MnThTe₃ (Cmcm, no. 63) / r2SCAN+rVV10 / quadrupole coupling size (Th): 1024 MHz / highest NQR line (Th): 284 MHz
Rb₂BaPt₂(CN)₈ (P4/mmm, no. 123) / r2SCAN / quadrupole coupling size (N): 3.73 MHz / highest NQR line (N): 2.81 MHz
Cs₂MnSnS₄ (Fddd, no. 70) / r2SCAN+rVV10 / quadrupole coupling size (S): 20.9 MHz / highest NQR line (S): 10.7 MHz
MgGaAl₄ (Cmmm, no. 65) / r2SCAN / quadrupole coupling size (Ga): 10.7 MHz / highest NQR line (Ga): 5.38 MHz
GaTi2S4 (Fd-3m) / r2SCAN / quadrupole coupling size (Ti): 11.1 MHz / highest NQR line (Ti): 2.37 MHz / field gradient Vzz (S): 8.64 ×10²¹ V/m² / field gradient's asymmetry (S): 0.00 / quadrupole coupling size (S): 14.5 MHz / highest NQR line (S): 7.25 MHz
ZrAl₂Si (Cmcm, no. 63) / r2SCAN / quadrupole coupling size (Al): 0.807 MHz / highest NQR line (Al): 0.224 MHz / field gradient Vzz (Si): 4.57 ×10²¹ V/m² / field gradient's asymmetry (Si): 0.44
ScZrCu2Sn2 (P3m1) / r2SCAN / quadrupole coupling size (Zr): 23.7 MHz / highest NQR line (Zr): 7.11 MHz
niobium monosulfide (I4₁md, no. 109) / r2SCAN / quadrupole coupling size (S): 2.54 MHz / highest NQR line (S): 1.35 MHz